{"compound": "copper", "space_group": "Fm-3m, No. 225", "system": "Sn impurity on the (100) surface, surface: vicinal (9 -1 1), unreconstructed, step direction: [011], terrace width: 11.4 Å, line density: 1 Sn per 7.6 Å of step, site: step foot, top layer, substituting Cu", "method": "PBEsol", "remark": "converged only to about 0.04 eV", "work function change relative to the clean surface [eV]": 0.00}
{"compound": "gallium-doped wurtzite Al0.67Sc0.33N (16.7% of cation sites)", "system": "(0001) thin film, in-plane biaxial strain +3%, one Al24Sc16Ga8N48 quasirandom supercell, homogeneous ferroelectric switching along the path through the planar h-BN-like configuration", "method": "PBEsol", "remark": "the same calculation in r2SCAN+rVV10 missed its lab check; real films switch at far lower fields", "intrinsic coercive field from the maximum slope of the switching path, forward [MV/cm]": 9.9, "intrinsic coercive field for backward switching, from the steepest slope of the energy path [MV/cm]": 9.7}
{"compound": "free pair of neutral carbon and selenium atoms", "system": "lowest state found, referenced to the free atoms", "method": "scalar-relativistic LDA", "remark": "not checked against measurements", "interaction potential at an internuclear distance of 0.125 Å [eV]": 9680.1, "interaction potential at an internuclear distance of 0.15 Å [eV]": 6972.3, "interaction potential at an internuclear distance of 0.2 Å [eV]": 3975.4, "interaction potential at an internuclear distance of 0.25 Å [eV]": 2512.7, "interaction potential at an internuclear distance of 0.3 Å [eV]": 1713.0, "interaction potential at an internuclear distance of 0.35 Å [eV]": 1196.5}
{"compound": "amorphous TiO2 with 4.1 OH per nm²", "system": "reaction O-H* + MoO2Cl2 → O-MoO2Cl* + HCl at a full inhibitor layer of butylphosphonic acid (bound by BuPO3H2 + OH* → PC4H10O3* + H2O; 3.4 per nm²), less one molecule per cell,, 1.46 nm² cell", "method": "ωB97M-V//r²SCAN+rVV10", "remark": "not checked against measurements; a lower path may exist; an unconfirmed saddle; one patch of a glass that a learned potential made; the reference layer relaxed to a lower form", "transition-state energy relative to the separated reactants [eV]": 0.60, "activation barrier from the adsorbed state [eV]": 1.42, "transition-state destabilization by the inhibitor (positive if raised), inhibited minus uninhibited surface at their respective best sites [eV]": 1.38}
{"compound": "substitutional Ti at the Si site 1.4 Å below the Si-terminated (011) surface of MnP-type RhSi", "system": "indices refer to a cell with b < a < c", "method": "RPBE on rescaled rev-vdW-DF2 geometries", "remark": "the same calculation in rev-vdW-DF2 missed its lab check on pure metals", "Ti-for-Si substitution energy vs. solid titanium and silicon [eV]": 1.04, "energy of the impurity at this site relative to the same kind of site 4.2 Å deep (negative means more stable here) [eV]": -0.05}
{"compound": "ZrSiO4 (amorphous)", "system": "reaction Si-O + H2O → Si-OH + H-O of one molecule with one Si-O bond, at one 1.67 Å bond picked as typical, with the attacked Si bonded to 4 O, and the leaving O to 1 Si and 2 Zr at angles of 126° and 129° to the bond, at the transition state", "method": "r²SCAN+rVV10", "remark": "a learned potential made the glass; other bonds change too; the attacked bond doesn't fully break", "Bader charge on Si at the site of attack [e]": 3.21, "net Bader charge on the departing O [e]": -1.48, "QTAIM charge of the molecule's O atom [e]": -1.35, "Bader charge on the transferred H atom [e]": 0.62}
{"compound": "free pair of neutral molybdenum and tin atoms", "system": "lowest-lying state found, classical elastic scattering, repulsive part of the interaction, vs. relative kinetic energy", "method": "scalar-relativistic CCSD(T)", "remark": "not checked against measurements; less sure, as one determinant describes the pair poorly", "diffusion cross section at 100 eV [Å²]": 5.36, "diffusion cross section at 300 eV [Å²]": 3.35, "diffusion cross section at 1000 eV [Å²]": 1.87, "diffusion cross section at 3000 eV [Å²]": 1.02}
{"compound": "Zn_Mo in MoSi2(112) (tetragonal, Si-terminated, site depth 5.0 Å)", "method": "rev-vdW-DF2", "height of Zn relative to the top atomic plane of the clean surface [angstrom]": -5.01, "Zn displacement from the ideal lattice site [angstrom]": 0.03, "minimum Zn–Si interatomic distance [angstrom]": 2.64, "minimum Zn–Mo interatomic distance [angstrom]": 3.18, "AIM atomic charge q_Zn [e]": 0.20, "maximum atomic displacement d_max in the host [angstrom]": 0.19}
{"compound": "amorphous indium gallium zinc oxide with an atomic ratio of In:Ga:Zn = 3:1:1", "system": "O atom (bonded to 2 In, 1 Ga and 1 Zn; 3.53 Å from the defect) at interstitial H (charge -1; as a hydroxyl; nearest metals In at 2.5 Å, In at 2.6 Å, In at 2.7 Å, Zn at 2.8 Å and In at 2.8 Å)", "method": "r2SCAN", "remark": "such values missed their lab check; a learned potential made the glass; metals trap two of the electrons, and in HSE06 such forms are almost never as stable as charge +1; includes a lasting rearrangement of the glass", "NQCC C_Q for ¹⁷O [MHz]": 2.33, "quadrupole asymmetry parameter η": 0.89}
{"compound": "polar orthorhombic (Pca21) ZrO2 with La on 6.25% of the cation sites and Ta on 6.25% of the cation sites", "system": "stress-free, one quasi-random Zr28La2Ta2O64 cell, uniform polarization reversal with oxygen crossing the cation planes, through Pbcm", "method": "r²SCAN+rVV10", "anion switching displacement relative to the cations (mean) [angstrom]": 0.716, "average dynamical charge per anion along the switching path [e]": -2.02}
{"compound": "scandium trialuminide", "space_group": "Pm-3m, No. 221", "system": "jump of one matrix scandium atom into an adjacent vacant scandium site, jump distance 4.09 Å, fractional displacement (1, 0, 0)", "method": "r2SCAN", "remark": "not checked against measurements; may depend on the cell's size; another atom leaves its site on the way", "migration energy Em [eV]": 5.32}
{"compound": "gas-phase dissociation SiH3(CH2Ph) → SiH2(CH2Ph) + H", "method": "PBE0-D3(BJ)//ωB97X-D3(BJ)", "remark": "not checked against measurements", "dissociation energy at 0 K [eV]": 3.70}
{"compound": "gas-phase reaction Al(CH3)3 + cyclo[OSiH2OSiH2] → Al(OSiH2OSiH2CH3)(CH3)2", "system": "second reactant: a molecular model of a siloxane ring of two Si; surface modeled: silica", "method": "transition-state theory with Eckart tunneling on CCSD(T)//ωB97X-D3(BJ)", "remark": "not checked against measurements; overstated, as the saddle lies below the reactants", "log10 of the bimolecular rate constant in cm³/(molecule·s) at 100 °C (high-pressure limit)": -9.5, "log10 of the bimolecular rate constant in cm³/(molecule·s) at 200 °C (high-pressure limit)": -9.6, "log10 of the bimolecular rate constant in cm³/(molecule·s) at 300 °C (high-pressure limit)": -10.2, "log10 of the bimolecular rate constant in cm³/(molecule·s) at 400 °C (high-pressure limit)": -10.7}
{"compound": "amorphous indium gallium zinc oxide with an atomic ratio of In:Ga:Zn = 3:2:1", "system": "In atom (with a share of the trapped electrons; neighbours O at 2.13, 2.16, 2.16, 2.29 and 2.30 Å; nearest metal Zn at 2.89 Å; 2.92 Å from the defect) at an O vacancy holding one H (charge -1; as H on metal; the missing O was bonded to 2 In and 2 Ga; nearest metals In at 2.0 Å, In at 2.3 Å, Ga at 2.3 Å, Ga at 2.3 Å and In at 2.9 Å)", "method": "LAK ΔSCF on r²SCAN geometries", "remark": "not checked against measurements; a learned potential made the glass; it may ionize in a larger cell; metals trap two of the electrons, and in HSE06 such forms are almost never as stable as charge +1; without the cell's charged background, about 0.2 eV higher per unit of positive charge", "In 3d binding energy relative to the average for indium in the defect-free film [eV]": -0.79}
{"compound": "amorphous indium-zinc oxide (1:5 In:Zn)", "system": "Zn atom (bonded to 4 O; 3.92 Å from the defect) at an O vacancy holding two H (charge +2; as one H on metal and a hydroxyl; the missing O was bonded to 3 In; nearest metals In at 2.1 Å, In at 2.2 Å, In at 2.9 Å, Zn at 3.5 Å and In at 3.6 Å)", "method": "r2SCAN", "remark": "not checked against measurements; a learned potential made the glass; without the cell's charged background, about 0.2 eV higher per unit of positive charge; with the core hole its sign may differ", "initial-state Zn 1s core-level shift (CLS) from the mean Zn binding energy in the defect-free film [eV]": 0.82, "initial-state Zn 1s core-level shift (CLS) from the same atom's binding energy in the pristine structure [eV]": 0.24}
{"compound": "CH2CH(CH)O* → CH2CH(C)O* + H* on Mo(321)", "method": "harmonic transition-state theory on r²SCAN+rVV10//rev-vdW-DF2", "remark": "the same calculation in rev-vdW-DF2 missed its lab check on barriers", "log10 of the forward rate coefficient in s⁻¹ at 200 °C": 11.6, "log10 of the forward rate coefficient in s⁻¹ at 300 °C": 12.0, "log10 of the forward rate coefficient in s⁻¹ at 400 °C": 12.2, "log10 of the reverse rate coefficient in s⁻¹ per surface site at 300 °C, for unit coverages of the reacting species": 3.6}
{"compound": "substrate-free HfO2 film with a thickness of 8 cation layers, cut parallel to the (101) plane of the polar Pca21 crystal", "system": "polar c axis, coverage of 3 NH3 per 36 Å² on each face", "method": "r²SCAN on r²SCAN+rVV10 geometries", "remark": "not checked against measurements", "total energy of the corresponding bulk phase relative to the bulk m-phase (P21/c) [meV per cation]": 61.7}
{"compound": "hydroxylated hexagonal La2O3(0001) (10.0 OH/nm²)", "system": "O atom (in ClMoO2; bonded to Mo, and to La of the surface; accepting an H bond from O) of the adsorbed product of the step O-H* + MoO2Cl2 → O-MoO2Cl* + HCl, adsorbate coverage of 0.83 per nm²", "method": "PBEsol ΔSCF on r²SCAN+rVV10 geometries", "remark": "not checked against measurements; one of several forms of this termination; the surface is metastable, as it has a lower form; the product may have lower forms; a little less sure, as it converged slowly", "O 1s CLS vs. Mo-bonded O in gas-phase MoO2Cl2 [eV]": -4.13}
{"compound": "amorphous InGaZnO4 of low density (5.24 g/cm³)", "system": "Ga atom (bonded to 4 O; 2.78 Å from the defect) at an O vacancy holding two H (charge 0; as two H on metals; the missing O was bonded to 2 Ga and 2 Zn; nearest metals Ga at 1.8 Å, Zn at 2.1 Å, Ga at 2.7 Å, Zn at 2.7 Å and Zn at 3.6 Å)", "method": "LAK on r²SCAN geometries", "remark": "such values missed their lab check; a learned potential made the glass; includes a lasting rearrangement of the glass", "⁷¹Ga NMR quadrupolar coupling parameter C_Q [MHz]": -17.6}
{"compound": "dissociative (e,2e) reaction of gas-phase BiF4 leading to neutral BiF3 and the F⁺ ion", "method": "PBE0-D3(BJ)//ωB97X-D3(BJ)", "remark": "not checked against measurements", "thermodynamic threshold energy at 0 K [eV]": 18.48}
{"compound": "CH3N(CH3)CH2CN(CH2)CH3(ads) → CH3N(CH3)CH2CN(CH)CH3(ads) + H(ads) on CoAl(110) with mixed Al/Co termination", "method": "rev-vdW-DF2", "remark": "not checked against measurements", "ΔE of reaction with adsorbates at infinite separation [eV]": -0.44}
{"compound": "Rh_3/TiC(100) (clean surface)", "system": "lowest in energy among the heaped or upright isomers", "method": "r²SCAN+rVV10", "minimum Rh-Rh interatomic distance in the cluster [angstrom]": 2.44, "shortest bond length to surface C [angstrom]": 1.99, "overall charge state of the cluster from Bader charge analysis [e]": -0.16, "sum of the Hirshfeld spin moments of the cluster atoms [μ_B]": 2.2, "metal–support adhesion energy of the whole cluster, with the free cluster held in its adsorbed shape (positive if bound) [eV]": 7.33}
{"compound": "SiMe3(NMe2) adsorbed on fluorinated rutile SnO2(110), with 4.7 terminal F and 4.7 bridging F per nm²", "system": "molecularly adsorbed at 0.78 per nm²", "method": "r²SCAN+rVV10", "remark": "the gap nearly closes, so it's sensitive to the cell and method; at best metastable, as a reacted form is lower in r2SCAN+rVV10", "net Bader charge of the adsorbate [e]": 0.96, "vacuum level shift ΔE_vac due to adsorption [eV]": -3.20, "adsorbate spin magnetic moment from Hirshfeld partitioning (absolute value) [μ_B]": 0.98}
{"compound": "reaction SiH3N(CH3)2* → SiH2N(CH3)2* + H* on Si-terminated ZrSi2(021) (axes c < a < b)", "method": "harmonic transition-state theory on rev-vdW-DF2", "remark": "this method missed its lab check on barriers; DFT didn't follow the whole path", "log10 of the forward rate coefficient in s⁻¹ at 200 °C": 9.8, "log10 of the forward rate coefficient in s⁻¹ at 300 °C": 10.4, "log10 of the forward rate coefficient in s⁻¹ at 400 °C": 10.9, "log10 of the reverse rate coefficient in s⁻¹ per surface site at 300 °C, for unit coverages of the reacting species": 2.1, "log₁₀ of the surface reaction probability per collision from the gas phase at 300 °C": 0.0}
{"compound": "a-In2O3", "system": "O atom (bonded to 3 In at 2.05 to 2.15 Å), quenched, defect-free, sample ID 4", "method": "HSE06 on r²SCAN geometries", "remark": "such values missed their lab check; a learned potential made the glass", "NQCC C_Q for ¹⁷O [MHz]": 4.02}
{"compound": "C dangling bond (backed by three Si, a C adatom over a second-layer C) with N in place of the C near the interface of SiO2 on the polar faces of 4H-SiC", "system": "depth 0.4 Å in a-SiO2 from interface 1, on Si-face 4H-SiC (0001)", "method": "HSE06", "remark": "one site in one model; this method missed its lab check", "trap energy ET − EV for the +2/+1 transition, with EV of 4H-SiC [eV]": 0.67}
{"compound": "wurtzite Al0.67Sc0.33N with Ca on 2.08% of the cation sites and Hf on 2.08% of the cation sites", "system": "stress-free, one quasi-random Al30Sc16HfCaN48 cell, single domain", "method": "r²SCAN+rVV10", "remark": "this method missed its lab check", "piezoelectric coefficient d33 [pm/V]": 25.3, "piezoelectric coefficient d31 [pm/V]": -9.1, "piezoelectric coefficient d15 [pm/V]": -2.4, "piezoelectric strain coefficient d33,f of a laterally clamped film, along c [pm/V]": 13.03}
{"compound": "amorphous indium gallium zinc oxide with an atomic ratio of In:Ga:Zn = 2:1:2", "system": "H atom (neighbours Zn at 1.59 Å (which has 3 O), Zn at 1.75 Å (4 O); nearest O at 2.41 and 2.54 Å) at interstitial H (charge -1; as H on metal; nearest metals Zn at 1.6 Å, Zn at 1.7 Å, Ga at 2.8 Å, Zn at 3.3 Å and Ga at 3.3 Å)", "method": "LAK on r²SCAN geometries", "remark": "such values missed their lab check, which had only other elements; a learned potential made the glass; usually not the lowest form at this charge", "²H quadrupole coupling constant C_Q [MHz]": 0.079, "quadrupole asymmetry parameter η": 0.25}
{"compound": "beryllium", "space_group": "P63/mmc, No. 194", "system": "glide on (0001) with slip vector 1/3[1-100]", "method": "r2SCAN", "remark": "not checked against measurements", "γ_usf with in-plane atomic positions held fixed and relaxation along the plane normal [mJ/m²]": 858, "fractional slip displacement at the energy maximum, relaxed only along the plane normal": 0.6, "ideal shear strength (atoms relaxed only normal to the slip plane) [GPa]": 17.00, "generalised stacking fault energy at complete slip, with relaxation restricted to the normal direction [mJ/m²]": 526}
{"compound": "amorphous Al2O3 MIM capacitor with Ru(0001) electrodes", "system": "O atom (bonded to 3 Al at 1.74 to 1.85 Å; 3.5 Å into the amorphous Al2O3 from the electrode's outer plane) in a stack", "method": "r²SCAN ΔSCF", "remark": "atoms' shifts narrowly missed their lab check; one small model of the interface; the stack has a lower, rebuilt form; the oxide's binding energies are probably too high", "binding energy of the oxygen 1s core level from the Fermi energy, calibrated using one experimental line [eV]": 531.34}
{"compound": "an isolated pair of neutral He and Ne atoms", "system": "lowest electronic state found, relative to the separate atoms", "method": "scalar-relativistic r²SCAN", "remark": "this method missed its lab check on noble gases' repulsion below 80 eV", "interaction potential at an internuclear distance of 2 Å [eV]": 0.132, "interaction potential at an internuclear distance of 2.2 Å [eV]": 0.051, "interaction potential at an internuclear distance of 2.4 Å [eV]": 0.019}
{"compound": "the aqueous cleavage of the Sc-N bond of Sc(OH)2(H2O)-NHSc(OH)2(H2O) (a cluster model of ScN) by acid hydrolysis with H3O⁺", "system": "3 further explicit waters, etchant at 1 mol/L, hydrolysis", "method": "PBE0-D3(BJ)/SMD//B3LYP-D4", "remark": "this method missed its lab check; includes the metal's uptake of water; the metal may hold too few waters; forms with a further bridge, which can be much lower, were left out", "ΔG of the reactant complex vs. separated reactants (25 °C) [kJ mol⁻¹]": -91.1, "Gibbs energy of the transition state relative to the separated reactants (Sc-N breaks and H transfer, 25 °C) [kJ/mol]": -38.8, "relative Gibbs energy of the post-reaction complex (25 °C, separated reactants as zero) [kJ mol⁻¹]": -138.1}